Computed values

With DFT-PBEsol, we obtain for the U-Ru-Rh-Sn compound U3RuRh2Sn3 [P-6, #174] (+1% (0001) biaxial strain) a volume per atom of 20.2 Å3/atom.
Calculations on Na2LaReN4 [I-4] with PET-OMat-S (machine-learned potential) yield a volume per atom of 17.9 Å3/atom.
Calculations on potassium hafnium lead oxide (KHf2PbO6) [C2/c, #15] with MACE-MPA-0 (machine-learned potential) yield a volume per atom of 18.1 Å3/atom.
Calculations on MoRu6Co [Cmm2] (+1.6% uniaxial strain along [010]) with DFT-PBEsol yield a volume per atom of 13.3 Å3/atom.
Calculations on rubidium potassium silver antimonide (Rb2KAg3Sb2) [R-3m, #166] (-2% (10-10) biaxial strain) with DFT-r2SCAN yield a volume per atom of 32.9 Å3/atom.
Calculations on ordered CdSe0.5Te0.5 [P-4m2, #115] with DFT-PBEsol yield a volume per atom of 31.1 Å3/atom.
With DFT-r2SCAN, we obtain for the Sr-Pd-In compound SrPdIn [P-62m, #189] a volume per atom of 24.9 Å3/atom.
With DFT-PBEsol, we obtain for the La-Zn-Pb compound La5ZnPb3 [P63/mcm, #193] (+0.8% (0001) biaxial strain) a volume per atom of 31.0 Å3/atom.